DFT results

- (101) surface of α-cristobalite SiO2 with 4.9 Q³ silanols/nm², band of the bend of OH bonded to Hf and Si (one mode per cell) at the reacting site before the step O-HfCl3* + MeOH → O-HfCl2(OMe)* + HCl (earlier: HfCl4 binds at O-H and loses Cl as HCl), 1.6 nm² cell: PBEsol (remark: not checked against measurements; rough, from few k-points) in-plane infrared intensity Ix + Iy per cell 96 km/mol